Computed values

Si0.5Ge0.5(100)-(2×1):H surface (initially one H per dimer atom) with HCl added at a coverage of 0.8 nm⁻², recoil ejection of Cl from the surface, momentum imparted along the outward normal to the topmost atom, Cl, held to the surface by 1 Cl-Si bond, 1.22 nm² surface cell at 0 K by RPBE on r2SCAN geometries (remark: not checked against measurements) → vertical dissociation energy for removing a neutral chlorine atom at fixed geometry 3.92 eV
polar orthorhombic Hf0.5Zr0.5O2 (space group 29) with cation-site Gd at 6.25% and compensating O vacancies on 1.56% of the O sublattice, (001) film, 0% biaxial strain, one Hf15Zr15Gd2O63 SQS by r2SCAN+rVV10 → mean Bader net atomic charge on gadolinium 2.20 e, mean Bader net atomic charge on hafnium 2.73 e, mean Bader net atomic charge on zirconium 2.69 e, mean Bader net atomic charge on oxygen -1.36 e
gaseous Al(NEt2)2, name: bis(diethylamido)aluminium by ωB97M-V//ωB97X-D3(BJ) → Al 3s component of the MO hosting the attached electron after geometry relaxation of the anion 41 %, Al 3p component of the MO hosting the attached electron after geometry relaxation of the anion 34 %, N 2p component of the MO hosting the attached electron after geometry relaxation of the anion 10 %, fraction of the relaxed anion's excess-electron orbital outside the occupied free-atom shells 5 %, r_rms of the extra electron's orbital in the relaxed anion 2.1 Å
substitutional Y_Zr defect at the (010) 180° domain wall of Pca2_1 ZrO2, locally Pbca wall with tetragonal-mode reversal but no polar-layer shift, one q = -1 defect per 54 Å² of wall, located at (0, 0, 0) in the non-polar parent cell by LDA on r2SCAN+rVV10 geometries (remark: not checked against measurements; uncorrected for its images' field, which can attract the wall) → defect–domain-wall binding energy (positive = attractive) 0.036 eV, absolute energy difference between the two domains 0.000 eV
isolated slab with 6 metal-atom layers built from bulk non-polar Pbcn HfO2 in the (100) orientation, indexed with a = 4.9 Å, b = 5.7 Å, c = 5.2 Å, clean slab biaxially strained by -3% by PBEsol on r2SCAN+rVV10 geometries (remark: not checked against measurements; the film left that phase as it relaxed, and what it became depends on the search) → surface excess energy per unit area, averaged over both sides and referenced to the equally strained crystal 1.442 J/m2, ΔE vs. unstrained bulk m-phase (P21/c) 584.4 meV per cation, vacuum-level difference ΔE_vac between the two sides (absolute value) 0.00 eV
polar orthorhombic (space group No. 29, Pca2_1) HfO2 containing W on 12.5% of cation sites and compensating cation-site vacancies on 6.25% of cation sites, relaxed lattice parameters and positions (zero stress), one Hf26W4O64 SQS, no configurational averaging by hybrid DFT (HSE06) (remark: the cell is held, and may deform if free) → ⟨ε^S⟩, static relative permittivity 25.9, static relative permittivity εr along the long axis a at constant strain 20.8, clamped static relative permittivity along b 26.4, static relative permittivity εr along the polar c-axis at constant strain 30.4
one additional F atom incorporated in an amorphous Ta2N matrix, in one cell, at the highest saddle of the easiest endless path, with nearby atoms Ta 2.03, Ta 2.08, Ta 2.27, N 2.31 Å away, without zero-point energy by DFT (r2SCAN) (remark: not checked against measurements; a cell of the glass isn't fully settled; a most stable site has a host atom moved to another place, and a lower one may have been missed; for H in metallic glasses such barriers are mostly above the measured ones; a learned potential made the glass) → activation energy for diffusion 3.21 eV
Si3Ge (P-4m2) with a substitutional As concentration of 2.5×10²⁰/cm³ (2.08% of Ge lattice sites), ordered alloy phase, periodic dopants in the neutral charge state, undoped r2SCAN lattice vectors, spin-orbit effects omitted by DFT (r2SCAN) (remark: the same calculation in HSE06 missed its lab check) → calculated doping-induced band gap change between the host-like band edges -0.037 eV
gaseous GaF2Br by RPBE//r2SCAN+rVV10 (remark: only r2SCAN+rVV10 has a lab check's verdict) → dimerization energy per dimer, negative if bound -1.08 eV
RuOI + O⁻ channel of DEA to gaseous RuO2I by ωB97M-V//ωB97X-D3(BJ) (remark: not checked against measurements; unsure, as CCSD(T) disagrees; a ground state's spin is unsure) → reaction threshold energy from thermochemistry at 0 K 3.18 eV
gas-phase dissociative electron attachment e⁻ + YCl2(SMe) → YCl2 + SMe⁻ by CCSD(T)//ωB97X-D3(BJ) (remark: not checked against measurements) → reaction threshold energy from thermochemistry at 0 K 1.97 eV
a shorted capacitor of wurtzite AlN (0001) between N-ended WN(0001) electrodes, 8 cation planes thick, NiAs-type WN strained to fit the film, abrupt single-domain model by r2SCAN+rVV10 (remark: this method missed its lab check; an electrode reconstructed; sensitive to spin; includes any change in the interface's bonding) → Φn(P away from electrode) − Φn(P toward electrode) -0.11 eV, n-type Schottky barrier shift for P away from the electrode relative to P toward it, rescaled to a thick ferroelectric layer -0.11 eV, effective charge-screening length l_eff -0.004 Å
Nb (niobium) [Im-3m], unsupported (110) film with a thickness of 1.17 nm, made, [001] transport, 5 ML slab, 300 K by PBEsol on rescaled r2SCAN geometries (remark: not checked against measurements) → conductance per unit width in the ballistic limit (Fermi energy shifted by -0.2 eV) 28.1 G₀/nm, conductance per unit width in the ballistic limit (Fermi energy shifted by -0.1 eV) 26.7 G₀/nm, conductance per unit width in the ballistic limit (Fermi energy shifted by +0.1 eV) 24.5 G₀/nm, conductance per unit width in the ballistic limit (Fermi energy shifted by +0.2 eV) 23.1 G₀/nm
oxygen vacancy in amorphous In–Ga–O (In:Ga = 1:2), sample #4, 180 atoms by DD-PBE0 + transition-state theory with r2SCAN prefactors (remark: a learned potential made the glass; not checked against measurements; corrected for the glass's own relaxation) → log10 diffusion coefficient (cm²/s) of the defect with charge +2 at T = 100 °C -19.1, log10 diffusion coefficient (cm²/s) of the defect with charge +2 at T = 200 °C -15.3, log10 diffusion coefficient (cm²/s) of the defect with charge +2 at T = 300 °C -12.8, log10 diffusion coefficient (cm²/s) of the defect with charge +2 at T = 400 °C -11.2
OsAl [Pm-3m], interstitial N, most stable site, N next to 2 Al and 4 Os, N taken from N2 gas by RPBE on rescaled r2SCAN geometries (remark: not checked against measurements) → dissolution energy neglecting zero-point vibrations 1.56 eV, dissolution energy with r2SCAN zero-point correction 1.59 eV
alpha-quartz silica [P3_221], interstitial B atom, charge state +3, C2 symmetry by RPBE at r2SCAN's lattice → mean separation of the defect's boron atom from 4 neighbouring oxygen atoms 1.526 Å
clean Si0.25Ge0.75(001)-2×1, band of the twist of SiH2 bonded to two Si (mixed with the wag of SiH2 bonded to two Si; rock of SiH3 bonded to Si; one mode per cell) at the reacting site after the step Si2H6(g) → Si2H5* + H* (at the two atoms of one dimer (bare Si and bare Si)), computational cell 2.5 nm² in area by r2SCAN+rVV10 (remark: the product may have lower forms) → harmonic frequency 677 cm⁻¹
isolated slab with 12 metal-atom layers built from bulk ferroelectric Pca21 Hf0.5Zr0.5O2 in the (011) orientation, polar axis: c, ordering: alternate Hf/Zr planes, positive face: F⁻ added, negative face: O → F, count on each face: 1 per 37 Å² cell by one-shot HSE06 on r2SCAN+rVV10 orbitals and geometries (remark: this method missed its lab check; the k-mesh can miss a band edge) → IP (bulk VBM, P⁺ surface) 9.45 eV, ionisation energy from the bulk band edge (polarisation's negative face) 7.26 eV
substitutional Al on the Ru site at the 52.2° Σ75 (3 -4 0)/(2 -11 10) asymmetric grain boundary in CsCl-type RuAl, lowest-energy configuration found, 3.0 antisites/nm² by DFT (r2SCAN) (remark: not checked against measurements) → average segregation energy per antisite atom relative to a substitutional site in bulk RuAl (negative if bound) -1.06 eV
bare Ru(0001) surface, tetrakis(dimethylamido)hafnium adsorbed on a full inhibitor layer of acetylacetone (enol) (bound by Hacac → C5H7O2* + ½ H2; 2.5 per nm²), less one molecule per cell,, 1.57 nm² of surface per supercell by r2SCAN+rVV10 (remark: not checked against measurements) → E_ads of the molecule (negative = bound) -1.05 eV
surface reaction Rh(CH3)F5_ads → RhF5_ads + CH3_ads at the Al/Rh-terminated (110) surface of RhAl by harmonic transition-state theory on optB88-vdW//rev-vdW-DF2 (remark: the same calculation in rev-vdW-DF2 missed its lab check on barriers; the barrier may be far too high, as the path may not begin at the reactant's lowest pose; only an estimate, as no saddle converged) → base-10 logarithm of the forward reaction rate constant in s⁻¹ at 200 °C 7.1, base-10 logarithm of the forward reaction rate constant in s⁻¹ at 300 °C 8.0, base-10 logarithm of the forward reaction rate constant in s⁻¹ at 400 °C 8.6, log10 of the reverse rate coefficient in s⁻¹ per surface site at 300 °C, for unit coverages of the reacting species -4.1
rutile TiO2 with 2 Ti replaced by Mg and 2 oxygen vacancies in a supercell of 8 formula units, energetically most favorable arrangement found, stress-free (P1), referred to the ideal rutile cell with a ≤ b by DFT (PBEsol) (remark: not checked against measurements; the rutile cell is probably only metastable) → length of lattice vector a 4.577 Å, lattice parameter b 4.649 Å, cell length c 3.038 Å, V_cell/Z 32.30 Å^3, max. cell-angle deviation from 90° 1.4 °
perovskite-type SrTiO3/SrHfO3 superlattice with (111) interfaces, 2 and 2 cation planes in turn, stress-free, space group Pc, pseudocubic axes a ≤ b ≤ c, single domain at 0 K and fixed strain by r2SCAN+rVV10 with PBEsol's Born charges and ε∞ (remark: this method missed its lab check; omits the quantum motion that keeps real SrTiO3 non-polar) → minimum principal static relative permittivity 58.0, middle eigenvalue of ε_static 96.7, largest eigenvalue of the static dielectric tensor 118
oxidation of the In–As bond in the InAs cluster model InCl2(H2O)-AsH2 by H2O2 in aqueous solution, explicit solvation by 3 extra waters, 1 molar etchant, oxidation in more than one elementary step by LC-ωPBE-D3(BJ)/SMD//B3LYP-D4 (remark: this method missed its lab check; includes the metal's uptake of water; the metal may hold too few waters) → ΔG of the reactant complex vs. separated reactants (25 °C) 14.2 kJ/mol, Gibbs energy of the first transition state relative to the separated reactants (As-O forms, O-O breaks and 3 H transfers, 25 °C) 130.6 kJ/mol, Gibbs energy of the intermediate relative to the separated reactants (with the bond whole and no new group other than water on the metal after the oxidant has split, 25 °C) -268.0 kJ/mol, product-complex free energy at 25 °C, referenced to the free reactants -272.5 kJ/mol